{"compound": "Sc4Ag2ZnAl", "space_group": "#166", "system": "neutral vacant Al site (Va_Al), 32 atoms/cell", "method": "HSE06 hybrid DFT", "mean density of states in a window of roughly ±0.4 eV centred on EF [states/eV per atom]": 0.588}
{"compound": "RuB (ruthenium monoboride)", "space_group": "#187", "method": "HSEsol", "mean density of states in a window of roughly ±0.4 eV centred on EF [states/eV per atom]": 0.213}
{"compound": "Ti2PdSi2", "space_group": "#12", "system": "neutral Si-on-Pd antisite defect (Si_Pd), 30 atoms/cell", "method": "BEEF-vdW", "mean density of states in a window of roughly ±0.4 eV centred on EF [states/eV per atom]": 0.602}
{"compound": "Ti4Ga2CN", "space_group": "#164", "method": "AM05", "mean density of states in a window of roughly ±0.4 eV centred on EF [states/eV per atom]": 0.407}
{"compound": "ScPd2AgGa2", "space_group": "#164", "method": "DFT (PBEsol)", "mean density of states in a window of roughly ±0.4 eV centred on EF [states/eV per atom]": 0.452}
{"compound": "Fe15Pd", "space_group": "Pm-3m", "system": "neutral Pd-on-Fe antisite (site 1 of 4), 32-atom cell", "method": "DFT-LDA", "mean density of states in a window of roughly ±0.4 eV centred on EF [states/eV per atom]": 1.105, "spin polarization near EF [%]": 5.16, "net spin magnetic moment per cell [Bohr magnetons]": 63.47, "maximum spin magnetic moment on a single atom [Bohr magnetons]": 2.268}
{"compound": "Zr6NbMoC8", "space_group": "#12", "method": "HSE03", "mean density of states in a window of roughly ±0.4 eV centred on EF [states/eV per atom]": 0.202}
{"compound": "PdNiGe", "space_group": "#129", "method": "HSE03", "mean density of states in a window of roughly ±0.4 eV centred on EF [states/eV per atom]": 0.157}
{"compound": "WPtAl", "space_group": "#119", "method": "HSE06 hybrid DFT", "mean density of states in a window of roughly ±0.4 eV centred on EF [states/eV per atom]": 0.336}
{"compound": "MgPt6Sn", "space_group": "P4/mmm", "system": "neutral Pt-on-Sn antisite, 32-atom cell", "method": "HSE06 hybrid DFT", "mean density of states in a window of roughly ±0.4 eV centred on EF [states/eV per atom]": 0.637}
{"compound": "Co3GaAl2", "space_group": "#123", "method": "DFT (PBEsol)", "mean density of states in a window of roughly ±0.4 eV centred on EF [states/eV per atom]": 0.544}
{"compound": "MgPtPdAu", "space_group": "#47", "system": "neutral vacant Au site (Va_Au), 32 atoms/cell", "method": "r2SCAN+SOC", "mean density of states in a window of roughly ±0.4 eV centred on EF [states/eV per atom]": 0.540}